HSE predicts that ReSTe (space group #216) has an isotropic Poisson ratio (VRH) of 0.240, a longitudinal sound velocity vl (polycrystalline) of 4.130 km/s, a speed of sound (shear waves, polycrystal) of 2.414 km/s and a Debye characteristic temperature from elastic data of 287.6 K. r²SCAN gives Ag₃Li (space group #221) an isotropic Poisson ratio (VRH) of 0.346, a longitudinal sound velocity vl (polycrystalline) of 3.667 km/s, a speed of sound (shear waves, polycrystal) of 1.780 km/s and a Debye characteristic temperature from elastic data of 233.4 K. r²SCAN predicts that Nb3Pd (space group Pm-3n) has an isotropic Poisson ratio (VRH) of 0.328, a longitudinal sound velocity vl (polycrystalline) of 5.666 km/s, a speed of sound (shear waves, polycrystal) of 2.868 km/s and a Debye characteristic temperature from elastic data of 370.0 K. When LaAg (Pm-3m) is measured, the Debye temperature is 125 K (cubic, calorimetric). r²SCAN gives B2 LaAg an isotropic Poisson ratio (VRH) of 0.371, a longitudinal sound velocity vl (polycrystalline) of 3.209 km/s, a speed of sound (shear waves, polycrystal) of 1.451 km/s and a Debye characteristic temperature from elastic data of 160.9 K. GGA-PBEsol gives Rb2ScRuO6 (space group Fm-3m) (on the lattice of K2ScRuO6) an isotropic Poisson ratio (VRH) of 0.263, a longitudinal sound velocity vl (polycrystalline) of 7.256 km/s, a speed of sound (shear waves, polycrystal) of 4.115 km/s and a Debye characteristic temperature from elastic data of 588.1 K. PBEsol+D3(BJ) gives Na9PTe3 (space group Pm-3m) an isotropic Poisson ratio (VRH) of 0.267, a longitudinal sound velocity vl (polycrystalline) of 3.953 km/s, a speed of sound (shear waves, polycrystal) of 2.228 km/s and a Debye characteristic temperature from elastic data of 247.3 K. GGA-PBEsol gives CsTaCl6 (space group F-43m) an isotropic Poisson ratio (VRH) of 0.334, a longitudinal sound velocity vl (polycrystalline) of 1.613 km/s, a speed of sound (shear waves, polycrystal) of 0.805 km/s and a Debye characteristic temperature from elastic data of 83.19 K. WC gives Ni₃Ru (space group #221) an isotropic Poisson ratio (VRH) of 0.323, a longitudinal sound velocity vl (polycrystalline) of 6.178 km/s, a speed of sound (shear waves, polycrystal) of 3.161 km/s and a Debye characteristic temperature from elastic data of 471.3 K. GGA-PBEsol predicts that SrSnS3 (space group Pm-3m) (at 12 GPa) has an isotropic Poisson ratio (VRH) of 0.332, a longitudinal sound velocity vl (polycrystalline) of 6.057 km/s, a speed of sound (shear waves, polycrystal) of 3.035 km/s and a Debye characteristic temperature from elastic data of 364.5 K. r²SCAN gives IrNbPb₂O₆ (space group #225) an isotropic Poisson ratio (VRH) of 0.402, a longitudinal sound velocity vl (polycrystalline) of 5.007 km/s, a speed of sound (shear waves, polycrystal) of 2.027 km/s and a Debye characteristic temperature from elastic data of 291.0 K. r²SCAN gives SnCoMnZr (space group #216) an isotropic Poisson ratio (VRH) of 0.252, a longitudinal sound velocity vl (polycrystalline) of 5.980 km/s, a speed of sound (shear waves, polycrystal) of 3.445 km/s and a Debye characteristic temperature from elastic data of 460.4 K. GGA-PBEsol predicts that C15 Ni₂Hf (space group #227) has an isotropic Poisson ratio (VRH) of 0.296, a longitudinal sound velocity vl (polycrystalline) of 5.111 km/s, a speed of sound (shear waves, polycrystal) of 2.752 km/s and a Debye characteristic temperature from elastic data of 386.0 K. GGA-PBEsol gives CoFePdNi (space group P2/m) an isotropic Poisson ratio (VRH) of 0.292, a longitudinal sound velocity vl (polycrystalline) of 5.980 km/s, a speed of sound (shear waves, polycrystal) of 3.243 km/s and a Debye characteristic temperature from elastic data of 472.3 K. LDA gives CrAu3 (space group Pm-3m) an isotropic Poisson ratio (VRH) of 0.431, a longitudinal sound velocity vl (polycrystalline) of 3.545 km/s, a speed of sound (shear waves, polycrystal) of 1.234 km/s and a Debye characteristic temperature from elastic data of 165.6 K. r²SCAN gives GaAl₃Ni₄Mn₄Nb₄ (space group #215) an isotropic Poisson ratio (VRH) of 0.341, a longitudinal sound velocity vl (polycrystalline) of 6.247 km/s, a speed of sound (shear waves, polycrystal) of 3.071 km/s and a Debye characteristic temperature from elastic data of 434.8 K. GGA-PBEsol gives CuKF₆ (space group #148) (remark: doubtful: two programs disagree under PBEsol) an isotropic Poisson ratio (VRH) of 0.354.